Computed values

Gd$_{2}$La$_{3}$Ir$_{2}$ (C2/c, no. 15)
functional: PBE+U
a-axis length: 16.74 angstrom
cell length b: 6.725 angstrom
lattice parameter c: 7.398 angstrom
lattice angle β of the conventional cell: 96.60 deg

Ti2NiCu (P21/m), -0.75% uniaxial strain along [001]
functional: LDA
a-axis length: 6.039 angstrom
cell length b: 3.029 angstrom
lattice parameter c: 6.434 angstrom
crystallographic density D$_{x}$: 6.982 g/cc
average nearest-neighbor distance: 2.473 angstrom
shortest bond length from Cu to its first coordination sphere: 2.484 angstrom